DFT results

1. AlN(10-10) (clean surface), surface Al atom (bonded to 3 N, and to F of the adsorbate; 0.1 Å above the adsorbate-free surface's top heavy atom; one of 2 alike) beside intact adsorbed BF3, areal coverage of 1.08 per square nanometer: r2SCAN ΔSCF on r2SCAN+rVV10 geometries (remark: its lab check passed, but had no case like this; at best metastable, as a reacted form is lower; a bond of the surface opens) Al 2p3/2 relative binding energy (substrate line set to zero) 0.72 eV, initial-state Al 2p3/2 chemical shift referenced to the substrate signal 0.37 eV, relaxation contribution to the Al 2p3/2 chemical shift with respect to the substrate peak 0.35 eV
2. hydroxylated α-Al₂O₃(0001) slab carrying 15.3 bridging OH groups per square nanometer of surface, Al atom (bonded to 3 O and Al of the surface) of the adsorbed product of the step O-H* + (O)2AlEt* → (O)3Al* + C2H6 (earlier: AlEt3 monomer binds at O-H and loses Et as C2H6, then the grafted group loses Et as C2H6 to another O-H), areal coverage of 0.73 per square nanometer: PBEsol ΔSCF on r2SCAN+rVV10 geometries (remark: its lab check passed, but had no case like this; the product may have lower forms) Al 2p3/2 relative binding energy (substrate line set to zero) -0.05 eV
3. TiN(100) (clean surface), Al atom (in C4H10AlO; bonded to O and C, and to 2 N and 2 Ti of the surface) of the adsorbed product of the step AlMe2(OiPr) → AlMe(OiPr)* + Me*, areal coverage of 0.86 per square nanometer: r2SCAN ΔSCF on r2SCAN+rVV10 geometries (remark: not checked against measurements; the program warned about the relaxation's electronic state; the product may have lower forms) core-level Al 2p3/2 binding-energy shift (relative to Al bonded to O and 2 C in gaseous AlMe2(OiPr), after adding the adsorbate-free surface's work function) -2.57 eV, initial-state part of the Al 2p3/2 shift (relative to Al bonded to O and 2 C in gaseous AlMe2(OiPr), after adding the adsorbate-free surface's work function) 0.07 eV, final-state (screening) part of the Al 2p3/2 shift (relative to Al bonded to O and 2 C in gaseous AlMe2(OiPr), after adding the adsorbate-free surface's work function) -2.64 eV
4. bare monoclinic HfO2(001), Al atom (in AlCl2; bonded to 2 Cl, and to 2 O of the surface) of reacted AlCl3 (split into AlCl2 (on Hf and O) and Cl (on Hf)), coverage 0.95 per nm²: PBEsol ΔSCF on r2SCAN+rVV10 geometries (remark: not checked against measurements; the surface is metastable, as it has a lower form; other products may be lower) Al 2p3/2 binding energy shift relative to Al bonded to 3 Cl in gas-phase AlCl₃ -3.11 eV
5. α-quartz SiO2(10-10) with 7.6 vicinal silanols per nm², Al atom (bonded to 3 Cl, and to O of the surface) of intact adsorbed AlCl3, coverage 0.76 per nm²: r2SCAN ΔSCF on r2SCAN+rVV10 geometries (remark: not checked against measurements) Al 2p3/2 binding energy shift relative to Al bonded to 3 Cl in gas-phase AlCl₃ -1.63 eV, Al 2p3/2 CLS in the initial-state approximation, relative to Al bonded to 3 Cl in an isolated AlCl₃ molecule -0.85 eV, core-hole screening part of the Al 2p3/2 CLS relative to Al coordinated to 3 Cl in an isolated AlCl₃ molecule -0.78 eV
6. amorphous Ta₂O₅ surface with OH at an areal density of 4.7 nm⁻², Al atom (in CH3AlCl; bonded to C and Cl, and to 3 O of the surface) of the adsorbed product of the step O-H* + AlMe2Cl → O-AlMeCl* + CH4, areal coverage of 0.79 per square nanometer: PBEsol ΔSCF on r2SCAN+rVV10 geometries (remark: not checked against measurements; one small patch, and a learned potential made the glass; the surface is metastable, as it has a lower form; the product may have lower forms) Al 2p3/2 core-level shift with respect to Al bound to 2 C and Cl in gaseous dimethylaluminum chloride -2.08 eV
7. pristine Co(0001), Al atom (in AlCl2; bonded to 2 Cl, and to 3 Co of the surface) of the adsorbed product of the step AlCl3 → AlCl2* + Cl*, areal coverage of 1.19 per square nanometer: RPBE ΔSCF on r2SCAN+rVV10 geometries (remark: not checked against measurements; the product may have lower forms) Al 2p3/2 BE shift from Al with 3 bonded Cl neighbors in AlCl₃ vapor (WF of the adsorbate-free surface added) -4.17 eV
8. hydroxylated β-Ga₂O₃(010) surface with 5.8 terminal and 5.8 bridging OH groups per nm², Al atom (in C4H10AlO; bonded to O and C, and to 3 O of the surface) of the adsorbed product of the step O-H* + AlMe2(OiPr) → O-AlMe(OiPr)* + CH4, areal coverage of 0.73 per square nanometer: r2SCAN ΔSCF on r2SCAN+rVV10 geometries (remark: not checked against measurements; the product may have lower forms) relative Al 2p3/2 binding energy (zero at Al bonded to O and 2 C in gas-phase Me2AlOiPr) -0.50 eV, initial-state part of the Al 2p3/2 shift (relative to Al bonded to O and 2 C in gaseous AlMe2(OiPr)) 0.63 eV, screening (final-state) part of the Al 2p3/2 binding-energy shift vs. Al bonded to O and 2 C in gas-phase dimethylaluminum isopropoxide -1.13 eV
9. Cl/Si₀.₅Ge₀.₅(100)-(2×1) with two Cl per dimer, one on each atom, Al atom (in CH3AlCl; bonded to C and Cl, and to 2 Cl of the surface) of reacted AlMe2Cl (split into CH3AlCl2 (with Cl from the slab, on Cl) and CH3 (on Si)), areal coverage of 0.82 per square nanometer: PBEsol ΔSCF on r2SCAN+rVV10 geometries (remark: not checked against measurements; one random arrangement of the alloy; other products may be lower) Al 2p3/2 core-level shift with respect to Al bound to 2 C and Cl in gaseous dimethylaluminum chloride -0.86 eV
10. (2×1)-reconstructed Si(100) surface with each dimer atom capped by one Cl, Al atom (in AlCl2; bonded to 2 Cl, and to Cl of the surface) of reacted AlMeCl2 (split into AlCl3 (with Cl from the slab, with no bond to the surface) and CH3 (on Si)), areal coverage of 0.85 per square nanometer: r2SCAN ΔSCF on r2SCAN+rVV10 geometries (remark: not checked against measurements; other products may be lower) core-level Al 2p3/2 binding-energy shift (relative to Al bonded to C and 2 Cl in gaseous AlMeCl2) -0.45 eV, initial-state part of the Al 2p3/2 shift (relative to Al bonded to C and 2 Cl in gaseous AlMeCl2) 0.96 eV, final-state (screening) part of the Al 2p3/2 shift (relative to Al bonded to C and 2 Cl in gaseous AlMeCl2) -1.41 eV
11. hydroxylated anatase TiO₂ (001) facet with 4.7 singly coordinated OH groups per nm², Al atom (bonded to 2 C and Cl, and to O of the surface) of intact adsorbed AlMe2Cl, areal coverage of 0.78 per square nanometer: HSE06 ΔSCF on r2SCAN+rVV10 geometries (remark: not checked against measurements; the real surface's full reconstruction is left out; at best metastable, as a reacted form is lower) Al 2p3/2 core-level shift with respect to Al bound to 2 C and Cl in gaseous dimethylaluminum chloride -2.13 eV